Calculated properties

| compound | symmetry | functional | remark | total magnetic moment per atom [Bohr magnetons per atom] |
|---|---|---|---|---|
| Sr<sub>4</sub>RhO<sub>6</sub> | R-3c, #167 | r2SCAN meta-GGA | the magnetic order is undecided | 0.09 |
| Ta2NbSe2S4 | Cm | r2SCAN+rVV10 | - | 0.00 |
| CsSm<sub>2</sub>CuS<sub>4</sub> | Cmcm, #63 | r2SCAN+rVV10 | 4f moments left out | 0.00 |
| In<sub>4</sub>Te<sub>3</sub> | Pnnm, #58 | DFT (PBEsol) | - | 0.00 |
| RbMnIO<sub>6</sub> | P312, #149 | r2SCAN+U | the magnetic order is undecided | 0.33 |
| K<sub>4</sub>CoMo<sub>3</sub>O<sub>12</sub> | P-1, #2 | r2SCAN+U | - | 0.00 |
| Chevrel-phase NdMo<sub>6</sub>S<sub>8</sub> | - | r2SCAN+rVV10 | 4f moments left out | 0.00 |
| Ta3In | P4/mmm | optB86b-vdW | - | 0.00 |
| CuGa<sub>5</sub>S<sub>8</sub> | P-42m, #111 | r2SCAN meta-GGA | - | 0.00 |
| Bi2Te | P-3m1 | r2SCAN+rVV10 | - | 0.00 |
| Cu<sub>2</sub>MoO<sub>5</sub> | C2/m, #12 | r2SCAN+U | the magnetic order is undecided | 0.12 |
| orthorhombic Ca2PrRh | Pnma, #62 | r2SCAN meta-GGA | 4f moments left out | 0.00 |
| MgAl2SiN4 | I-42m | HSE06 hybrid DFT | - | 0.00 |
| Y<sub>2</sub>MoO<sub>6</sub> | P2/c, #13 | r2SCAN meta-GGA | - | 0.00 |
| B2 NiGa | - | r2SCAN meta-GGA | - | 0.00 |
| Ti4GeSi3 | P21/m | r2SCAN meta-GGA | - | 0.00 |